First-principles data

According to r2SCAN+SOC, Ta replacing Ti (next to 1 Pd and 13 Ti) in tetragonal Ti4Pd (I4/mmm, #139) (1 in every 20 substituted) (remark: doubtful: it includes the strain energy of another functional's geometry) has a substitution energy of -0.09 eV.